First-principles data

| Crystal | Symmetry | System | Method | Remark | r2SCAN H2O(g) dissociative chemisorption barrier [eV] |
|---|---|---|---|---|---|
| Hf3SiC | Cmcm | (130) surface | the study of a molecule's splitting in DFT (r²SCAN, on a path from the gas that only a learned potential relaxed) | on (130) | 0.00 |